DFT results

| Crystal | Symmetry | Method | Result |
|---|---|---|---|
| Mg3FeCl8 | C2/m | r²SCAN+U+rVV10 shifted to the HSE06 gap | refractive index at 589 nm (perpendicular to the ab plane) 1.75; refractive index at 589 nm (along a) 1.78; refractive index at 589 nm (along b) 1.79 |
| orthorhombic CuLi2AsO4 | Pmn21, No. 31 | r²SCAN shifted to the HSE06 gap | refractive index at 589 nm (along a) 1.87; refractive index at 589 nm (along b) 1.86; refractive index at 589 nm (along c) 1.88 |